Formula, System, Method, Remark, Result
HI on Rh(111) at an initial Cp coverage of 1.9 nm⁻², slab cell with a surface area of 1.57 nm², rev-vdW-DF2, this method missed its lab check on clean surfaces, energy of adsorption (negative = exothermic) -0.63 eV
EtOH adsorbed on β-Si3N4(0001) with 6.0 Si-H and 6.0 NH per nm², "undissociated, 0.67 molecules/nm²", RPBE-D3//r2SCAN+rVV10, not checked against measurements, "adsorption energy, defined as E(adsorbate/surface) − E(surface) − E(free adsorbate) -0.51 eV"
HI on the Al/Rh-terminated (110) surface of RhAl at an initial I coverage of 4.9 atoms nm⁻², slab cell with a surface area of 1.01 nm², optB88-vdW//rev-vdW-DF2, the same calculation in rev-vdW-DF2 missed its lab check on clean surfaces; an adsorbed state may be short-lived, energy of adsorption (negative = exothermic) -0.36 eV
SiO adsorbed on Si-terminated Mo3Si(110) precovered with 11.8 O per nm², 1.35 nm² cell, r2SCAN+rVV10//rev-vdW-DF2, "the same calculation in rev-vdW-DF2 missed its lab check on clean surfaces; the surface itself rearranges; the layer rearranges into a higher form than its reference, and a lower one may exist; the layer has a lower arrangement that the search missed", energy of adsorption (negative = exothermic) -2.72 eV; weakening of adsorption relative to the clean surface (positive if weaker) 0.39 eV
CF2 on the fluorinated (111) surface of bixbyite Y2O3 carrying 9.3 F atoms per nm², "undissociated, 0.52 molecules/nm²", ωB97M-V//r2SCAN+rVV10, "not checked against measurements; one of several forms of this termination; at best metastable, as a reacted form is lower in r2SCAN+rVV10", "adsorption energy, defined as E(adsorbate/surface) − E(surface) − E(free adsorbate) -1.72 eV"
"HNMe2 adsorbed on hydroxylated tetragonal SrTiO3(001), SrO-ended, with 3.3 OH that bridge two Sr and 3.3 lattice OH per nm²", "coverage 0.83 per nm², intact", RPBE-D3//r2SCAN+rVV10, "not checked against measurements; the real surface's reconstruction is left out; the surface is metastable, as it has a lower form", "adsorption energy, defined as E(adsorbate/surface) − E(surface) − E(free adsorbate) -0.81 eV"
"RuCp2 adsorbed on bare diamond(100), with symmetric dimers (2×1)", "undissociated, 0.99 molecules/nm²", ωB97M-V//r2SCAN+rVV10, "the same calculation in r2SCAN+rVV10 missed its lab check; partly dissociated, with a bond stretched by over 18%; at best metastable, as a reacted form is lower in r2SCAN+rVV10", "adsorption energy, defined as E(adsorbate/surface) − E(surface) − E(free adsorbate) -3.98 eV"
AlMe2(OiPr) adsorbed on amorphous HfO2 with 6.7 F per nm², "undissociated, 0.84 molecules/nm²", ωB97M-V//r2SCAN+rVV10, "not checked against measurements; one small patch, and a learned potential made the glass; counts from the monomer, though the vapour can be largely dimers; the surface is metastable, as it has a lower form", "adsorption energy, defined as E(adsorbate/surface) − E(surface) − E(free adsorbate) -2.92 eV"